DFT results

amorphous SiO2 surface with an OH density of 4.1 nm⁻², reaction O-H* + Hf(NMe2)4 → O-Hf(NMe2)3* + HNMe2 (Hf(NMe2)4 = tetrakis(dimethylamido)hafnium) at a full inhibitor layer of dichlorodimethylsilane (bound by SiMe2Cl2 + H* → SiC2H6Cl* + HCl; 2.8 per nm²), 10 Pa gas pressure, 1.45 nm² cell
functional: transition-state theory on rev-vdW-DF2//r2SCAN+rVV10
remark: not checked against measurements; from a constrained structure, not a true saddle; one patch of a glass that a learned potential made; the slab has a lower form; with estimated vibrations
lg(r_net / s⁻¹) per site, competing pathways excluded, T = 150 °C: -2.6
lg(r_net / s⁻¹) per site, competing pathways excluded, T = 250 °C: -3.1
lg(r_net / s⁻¹) per site, competing pathways excluded, T = 350 °C: -3.4

amorphous Si3N4 with 4.3 NH2 and 4.3 NH per nm², reaction N-H* + Mo(NtBu)2(NMe2)2 → N-Mo(NtBu)2(NMe2)* + HNMe2 (Mo(NtBu)2(NMe2)2 = bis(tert-butylimido)bis(dimethylamido)molybdenum) at a full inhibitor layer of acetic acid (bound by AcOH + NH2* → C2H3O2* + NH3; 4.3 per nm²), 1.16 nm² cell, gas at 10 Pa
functional: transition-state theory on optB88-vdW//r2SCAN+rVV10
remark: not checked against measurements; an unconfirmed saddle; crowded by its periodic images; its edge-sharing tetrahedra may be unusually reactive; one patch of a glass that a learned potential made; the slab has a lower form; with estimated vibrations
lg(r_net / s⁻¹) per site, competing pathways excluded, T = 150 °C: -16.7
lg(r_net / s⁻¹) per site, competing pathways excluded, T = 250 °C: -14.5
lg(r_net / s⁻¹) per site, competing pathways excluded, T = 350 °C: -13.0

bare tungsten(110), reaction Ru(chd)(CO)3 → C9H7O3Ru* + H* (by C-H scission; Ru(chd)(CO)3 = tricarbonyl(1,3-cyclohexadiene)ruthenium), 10 Pa gas pressure, 1.13 nm² cell
functional: transition-state theory on optB88-vdW//r2SCAN+rVV10
remark: r2SCAN+rVV10 missed its lab check on sticking probabilities; assumes that the H is carried off; with estimated vibrations
lg(r_net / s⁻¹) per site, competing pathways excluded, T = 150 °C: -5.1
lg(r_net / s⁻¹) per site, competing pathways excluded, T = 250 °C: -1.6
lg(r_net / s⁻¹) per site, competing pathways excluded, T = 350 °C: 0.7
lg(r_net / s⁻¹) per site, competing pathways excluded, T = 450 °C: 2.5

bare Cu(111), reaction Hf(NMe2)4 → C8H23HfN4* + H* (by C-H scission; Hf(NMe2)4 = tetrakis(dimethylamido)hafnium) at a full inhibitor layer of CF3COOH (bound by CF3COOH → C2O2F3* + ½ H2; 6.1 per nm²), less one molecule per cell,, 1.48 nm² cell, gas at 10 Pa
functional: transition-state theory on optB88-vdW//r2SCAN+rVV10
remark: not checked against measurements; assumes that the H is carried off; with estimated vibrations
lg(r_net / s⁻¹) per site, competing pathways excluded, T = 150 °C: 3.5
lg(r_net / s⁻¹) per site, competing pathways excluded, T = 250 °C: 1.9
lg(r_net / s⁻¹) per site, competing pathways excluded, T = 350 °C: 0.8

bare ruthenium(0001), reaction Ru(tmm)(CO)3 → Ru(tmm)(CO)2* + CO* (Ru(tmm)(CO)3 = tricarbonyl(trimethylenemethane)ruthenium) at a full inhibitor layer of ethanethiol (bound by EtSH → C2H5S* + ½ H2; 6.3 per nm²), 10 Pa gas pressure, 1.57 nm² cell
functional: transition-state theory on optB88-vdW//r2SCAN+rVV10
remark: not checked against measurements; a higher saddle may lie on the way; a spectator ligand has slipped on or left its metal; an unconfirmed saddle; the inhibitors move aside, over an unknown barrier; the product can fall back, so it assumes a further step that takes 1 s; with estimated vibrations
lg(r_net / s⁻¹) per site, competing pathways excluded, T = 150 °C: -41.8
lg(r_net / s⁻¹) per site, competing pathways excluded, T = 250 °C: -36.6
lg(r_net / s⁻¹) per site, competing pathways excluded, T = 350 °C: -33.0

amorphous Ta2O5 surface with an OH density of 4.7 nm⁻², reaction O-H* + Ru(tmm)(CO)3 → O-Ru(CO)3(tmm·H)* (Ru(tmm)(CO)3 = tricarbonyl(trimethylenemethane)ruthenium) at a full inhibitor layer of ethanol (bound by EtOH + OH* → C2H5O* + H2O; 4.7 per nm²), less one molecule per cell,, 10 Pa gas pressure, 1.27 nm² cell
functional: transition-state theory on HSE06-D3(BJ)//r2SCAN+rVV10
remark: not checked against measurements; one patch of a glass that a learned potential made; the product can fall back, so it assumes a further step that takes 1 s; the slab has a lower form; with estimated vibrations
lg(r_net / s⁻¹) per site, competing pathways excluded, T = 150 °C: -9.3
lg(r_net / s⁻¹) per site, competing pathways excluded, T = 250 °C: -8.4
lg(r_net / s⁻¹) per site, competing pathways excluded, T = 350 °C: -9.2

amorphous RuO2 film on Ru(0001) bearing 3.8 OH/nm² (model of the native oxide on Ru), reaction HfCl4 → HfCl3* + Cl* at a full inhibitor layer of acetic acid (bound by AcOH + OH* → C2H3O2* + H2O; 3.8 per nm²), less one molecule per cell,, 10 Pa gas pressure, 1.57 nm² cell
functional: transition-state theory on optB88-vdW//r2SCAN+rVV10
remark: not checked against measurements; its electronic state is in doubt; one patch of a glass that a learned potential made; the product can fall back, so it assumes a further step that takes 1 s; the reference layer relaxed to a lower form; with estimated vibrations
lg(r_net / s⁻¹) per site, competing pathways excluded, T = 150 °C: -4.8
lg(r_net / s⁻¹) per site, competing pathways excluded, T = 250 °C: -3.9
lg(r_net / s⁻¹) per site, competing pathways excluded, T = 350 °C: -4.8

Si(100)-(2×1) with H-Si-Si-H surface dimers (one H per dimer atom), reaction Si-H* + Hf(NMe2)4 → Si-NMe2* + HfH(NMe2)3 (Hf(NMe2)4 = tetrakis(dimethylamido)hafnium) at a full inhibitor layer of butylphosphonic acid (bound by BuPO3H2 + H* → PC4H10O3* + H2; 5.1 per nm²), less one molecule per cell,, 10 Pa gas pressure, 1.18 nm² cell
functional: transition-state theory on optB88-vdW//r2SCAN+rVV10
remark: not checked against measurements; a structure isn't fully relaxed; a surface atom is drawn up, over an unknown barrier; from a constrained structure, not a true saddle; other bonds change too; the final products' energy is unknown; with estimated vibrations
lg(r_net / s⁻¹) per site, competing pathways excluded, T = 150 °C: -43.6
lg(r_net / s⁻¹) per site, competing pathways excluded, T = 250 °C: -36.4
lg(r_net / s⁻¹) per site, competing pathways excluded, T = 350 °C: -31.6

amorphous Al2O3 surface with an OH density of 7.2 nm⁻², reaction C4H7O2* + H* → C3H8 + CO2* at a full inhibitor layer of butanoic acid (bound by nPrCOOH + OH* → C4H7O2* + H2O; 4.5 per nm²), 1.11 nm² supercell
functional: transition-state theory on r2SCAN+rVV10
remark: this method missed its lab check on layers' densities and losses; a product that is written as adsorbed lies loose; one patch of a glass that a learned potential made; other bonds change too; the loss may only thin the layer; the slab has a lower form; with estimated vibrations
lg(r_net / s⁻¹) per site, competing pathways excluded, T = 150 °C: -15.6
lg(r_net / s⁻¹) per site, competing pathways excluded, T = 250 °C: -10.1
lg(r_net / s⁻¹) per site, competing pathways excluded, T = 350 °C: -6.3
lg(r_net / s⁻¹) per site, competing pathways excluded, T = 450 °C: -3.6

amorphous MoO3 with 4.1 OH per nm² (a model of molybdenum's native oxide), reaction [C6H6N]* + MoO2Cl2 → Cl* + [C6H6N]MoO2Cl at a full inhibitor layer of aniline (bound by aniline + OH* → C6H6N* + H2O; 2.7 per nm²), 1.46 nm² cell, gas at 10 Pa
functional: transition-state theory on r2SCAN+rVV10
remark: not checked against measurements; an unconfirmed saddle; one patch of a glass that a learned potential made; with estimated vibrations
lg(r_net / s⁻¹) per site, competing pathways excluded, T = 250 °C: -4.9
lg(r_net / s⁻¹) per site, competing pathways excluded, T = 400 °C: -4.0
lg(r_net / s⁻¹) per site, competing pathways excluded, T = 550 °C: -3.5

hydroxylated monoclinic ZrO2 (-111) surface with a bridging OH density of 4.5 nm⁻², reaction O-H* + Hf(MeCp)2Me2 → O-Hf(MeCp)2Me* + CH4 (Hf(MeCp)2Me2 = dimethylbis(methylcyclopentadienyl)hafnium), 10 Pa gas pressure, 1.33 nm² cell
functional: transition-state theory on optB88-vdW//r2SCAN+rVV10
remark: r2SCAN+rVV10 missed its lab check on sticking probabilities; a lower path may exist
lg(r_net / s⁻¹) per site, competing pathways excluded, T = 150 °C: 4.1
lg(r_net / s⁻¹) per site, competing pathways excluded, T = 250 °C: 3.8
lg(r_net / s⁻¹) per site, competing pathways excluded, T = 350 °C: 3.1
lg(r_net / s⁻¹) per site, competing pathways excluded, T = 450 °C: 2.4

bare molybdenum(110), reaction MoO2Cl2 → MoO2Cl2* (between the inhibitors) at a full inhibitor layer of ethanol (bound by EtOH → C2H5O* + ½ H2; 5.9 per nm²), 10 Pa gas pressure, 1.54 nm² cell
functional: transition-state theory on optB88-vdW//r2SCAN+rVV10
remark: not checked against measurements; from a constrained structure, not a true saddle; the adsorbed precursor is ionized, so this holds only at about one per cell; the inhibitors move aside, over an unknown barrier; the top may be a constrained point on the way into the layer; with estimated vibrations
lg(r_net / s⁻¹) per site, competing pathways excluded, T = 250 °C: 4.2
lg(r_net / s⁻¹) per site, competing pathways excluded, T = 400 °C: 4.1
lg(r_net / s⁻¹) per site, competing pathways excluded, T = 550 °C: 1.8

amorphous TiO2 with 4.1 OH per nm², reaction C5H13O3Si* + H2 → C5H14O3Si + H* at a full inhibitor layer of trimethoxy(propyl)silane (bound by Si(nPr)(OMe)3 + H* → SiC5H13O2* + CH4O; 2.0 per nm²), 1.46 nm² cell, gas at 10 Pa
functional: transition-state theory on r2SCAN+rVV10
remark: this method missed its lab check on layers' densities and losses; one patch of a glass that a learned potential made; the loss may only thin the layer; with estimated vibrations
lg(r_net / s⁻¹) per site, competing pathways excluded, T = 150 °C: -22.7
lg(r_net / s⁻¹) per site, competing pathways excluded, T = 250 °C: -16.6
lg(r_net / s⁻¹) per site, competing pathways excluded, T = 350 °C: -13.2
lg(r_net / s⁻¹) per site, competing pathways excluded, T = 450 °C: -11.1

amorphous HfO2 surface with an OH density of 6.7 nm⁻², reaction O-H* + HfCpCl3 → O-Hf(C5H5)Cl2* + HCl (HfCpCl3 = trichloro(cyclopentadienyl)hafnium) at a full inhibitor layer of (dimethylamino)trimethylsilane (bound by SiMe3(NMe2) + H* → SiC3H9* + C2H7N; 2.5 per nm²), less one molecule per cell,, 10 Pa gas pressure, 1.19 nm² cell
functional: transition-state theory on ωB97M-V//r2SCAN+rVV10
remark: not checked against measurements; one patch of a glass that a learned potential made; with estimated vibrations
lg(r_net / s⁻¹) per site, competing pathways excluded, T = 150 °C: -3.4
lg(r_net / s⁻¹) per site, competing pathways excluded, T = 250 °C: -1.0
lg(r_net / s⁻¹) per site, competing pathways excluded, T = 350 °C: -1.1

TiN(111) + 1 ML O (next-layer N sites) + 1/3 ML H (on O), reaction O-H* + Hf(NMe2)4 → O-Hf(NMe2)3* + HNMe2 (with further changes of bonds; Hf(NMe2)4 = tetrakis(dimethylamido)hafnium), 10 Pa gas pressure, 0.93 nm² cell
functional: transition-state theory on rev-vdW-DF2//r2SCAN+rVV10
remark: this method missed its lab check on sticking probabilities; a lower, reacted state exists; an upper limit; no saddle was found; other bonds change too
lg(r_net / s⁻¹) per site, competing pathways excluded, T = 150 °C: 4.1
lg(r_net / s⁻¹) per site, competing pathways excluded, T = 250 °C: 4.1
lg(r_net / s⁻¹) per site, competing pathways excluded, T = 350 °C: 4.0
lg(r_net / s⁻¹) per site, competing pathways excluded, T = 450 °C: 4.0

AlN(0001), with NH2 on three in four of the top Al atoms and NH3 on the rest, reaction N-H* + MoO2Cl2 → N-MoOCl2(OH)*, 1.00 nm² cell, gas at 10 Pa
functional: transition-state theory on rev-vdW-DF2//r2SCAN+rVV10
remark: this method missed its lab check on sticking probabilities; a higher saddle may lie on the way; includes a surface proton's move; other bonds change too; the polar slab has an unscreened field; the product can fall back, so it assumes a further step that takes 1 s; with estimated vibrations
lg(r_net / s⁻¹) per site, competing pathways excluded, T = 150 °C: -5.6
lg(r_net / s⁻¹) per site, competing pathways excluded, T = 250 °C: -7.4
lg(r_net / s⁻¹) per site, competing pathways excluded, T = 350 °C: -8.6
lg(r_net / s⁻¹) per site, competing pathways excluded, T = 450 °C: -9.5